Computed values

Formula  Method  Remark  Mass density of the insulator [g/cm³]  Optical dielectric constant of the insulator
GaN covered by amorphous Lu2O3  DFT (r2SCAN)  a learned potential made the glass  9.27  3.67
amorphous Al0.6Nb0.4O1.9 on GaN  DFT (r2SCAN)  a learned potential made the glass  3.33  3.16